Simulation summary

MgFe3Cr8O16 [P-4m2]; DFT (r2SCAN); magnetic moment 0.43 μB/atom
cubic Heusler Ni2MnGa; RPBE; magnetic moment 1.06 μB/atom [lab value: saturation moment per atom 1.05 μB]
MnFe2Ni3 [Pmmm], -3.6% isotropic strain within the (100) plane; DFT (PBEsol); magnetic moment 1.29 μB/atom
CaMnInF7 [C2/c]; DFT (r2SCAN); magnetic moment 0.50 μB/atom
FeCoMn2 [Fm-3m]; DFT (PBEsol); magnetic moment 1.74 μB/atom
CrMoN2 [Pmm2], lattice parameters set to WMoN2 values; r2SCAN+rVV10; magnetic moment 0.48 μB/atom
FePtNi2 [Pmm2], -4.5% isotropic strain within the (001) plane; DFT (PBE); magnetic moment 1.15 μB/atom
CdCl2-type CoCl2, -2.25% isotropic strain within the (0001) plane; hybrid DFT (HSE06); magnetic moment 1.00 μB/atom
Sc2MnGeTe5 [P3m1]; DFT (LDA); magnetic moment 0.54 μB/atom
BaFe2TiO6 [R3], lattice parameters set to BaFe2HfO6 values; DFT (PBEsol); magnetic moment 0.00 μB/atom
Co2Ir [I4/mmm]; DFT (PBEsol); magnetic moment 0.00 μB/atom
CaTiCo10 [P6/mmm], -4.5% biaxial strain in the (0001) plane, other dimensions held; DFT (PBEsol) (remark: doubtful); magnetic moment 1.06 μB/atom
MgNiSiO4 [Pnma]; DFT (r2SCAN); magnetic moment 0.00 μB/atom
CrTiNbN3 [P3m1], -3% biaxial strain in the (0001) plane; rSCAN; magnetic moment 0.39 μB/atom
FeNbO4 [Cmcm]; WC; magnetic moment 0.81 μB/atom
Fe4Co3Ni [I4/mmm]; LDA (VWN); magnetic moment 2.10 μB/atom